a shorted capacitor of wurtzite Al0.67Sc0.33N (0001) between Ti-ended TiN(111) electrodes, 8 cation planes thick, ordered alloy with zigzag chains of the rarer cation, rock-salt TiN strained to fit the film, abrupt single-domain model, polarized from bottom to top, with one N moved from the film's outermost layer into the electrode at the top interface, one per 55 Å², neutral cell | PBEsol with a finer k-mesh on r²SCAN+rVV10 geometries (remark: not checked against measurements; the electrode is strained by up to 5.6%) | reaction energy for nitrogen transfer from the film into the electrode: 8.02 eV
wurtzite Al$_{0.67}$Sc$_{0.33}$N(0001) capacitor with short-circuited Al(111) electrodes, 8 cation planes thick, ordered alloy with zigzag chains of the rarer cation, fcc Al strained to fit the film, abrupt single-domain model, polarized from bottom to top, with one N moved from the film's outermost layer into the electrode at the top interface, one per 55 Å², neutral cell | RPBE on r²SCAN+rVV10 geometries (remark: not checked against measurements; an electrode reconstructed) | reaction energy for nitrogen transfer from the film into the electrode: 2.54 eV